DFT results

Compound	Symmetry	Case	Functional	Remark	Result	measured
Sn₃AsTe₂	I4/mmm	-	DFT-LDA	-	incompressibility 53 GPa	-
InAl3Sb4	I-42m	As substituting for Sb, 25% As	HSE06 hybrid DFT	-	cell parameter a 6.142 Å; cell length c 12.25 Å; ⟨d⟩ from the doped site to its 4 NNs 2.537 Å; ΔV_atom/V_atom -5.724 %	-
LiZnCl₃	C2/m	neutral Zn monovacancy, 30-atom cell, from the pure elements	HSE06+D3(BJ)	doubtful: it includes the strain energy of another functional's geometry	ΔEf 6.0 eV	-
MgLa2HfO6	R-3	-	HISS	-	calculated lowest direct band-gap energy E_dir 7.235 eV; directionally averaged hole effective mass (harmonic mean) 1.032 m_e	-
Cd₂HgZn₃Se₆	P3m1	-	DFT (PBEsol)	-	E_form -0.5 eV/atom	-
monoclinic RhBi₂(001) surface	-	6.2 Å film	r2SCAN meta-GGA	-	calculated band gap Eg 0.0 eV	bulk RhBi2 (phase not stated): band gap = 0 eV (a metal, no gap)
Pb₇Se₆Te	P1̄	neutral Se monovacancy (site 2 of 3), 28-atom cell, from the pure elements	HSE06 hybrid DFT	doubtful: it includes the strain energy of another functional's geometry	ΔEf 2.4 eV	-
Ge10Si5C	P1	neutral Ge vacancy (site 4 of 10), 32-atom cell	rev-vdW-DF2	-	density of states within about 0.4 eV of the Fermi energy 0.142 states/eV per atom	-